## BiSc4TeSe2 (P2/m)
DFT-r2SCAN results
ε2 at 0.5 eV excluding the intraband (Drude) term: 38
ε2 at 0.75 eV excluding the intraband (Drude) term: 11
ε2 at 1 eV excluding the intraband (Drude) term: 10
ε2 at 1.25 eV excluding the intraband (Drude) term: 21
ε2 at 1.5 eV excluding the intraband (Drude) term: 14
ε2 at 2 eV excluding the intraband (Drude) term: 8.4

## Ag14InBi (P4/mmm)
DFT-r2SCAN results
ε2 at 0.5 eV excluding the intraband (Drude) term: 118
ε2 at 0.75 eV excluding the intraband (Drude) term: 50
ε2 at 1 eV excluding the intraband (Drude) term: 33
ε2 at 1.25 eV excluding the intraband (Drude) term: 22
ε2 at 1.5 eV excluding the intraband (Drude) term: 18
ε2 at 2 eV excluding the intraband (Drude) term: 9.8